Computed values

- CaMgBiCl [R-3m, no. 166]: evGW0@r²SCAN computed direct gap E_g,dir 2.261 eV
- Ba2SrH3O3Br3 [R3, no. 146]: DD-r²SCANH computed direct gap E_g,dir 7.143 eV
- MgZnTe2 [P-4m2]: DD-RSH-CAM computed direct gap E_g,dir 2.764 eV
- K2BaSrSb2 [P-4m2, no. 115]: HSE06 computed direct gap E_g,dir 1.832 eV, hole effective mass (harmonic mean over directions) 1.143 m_0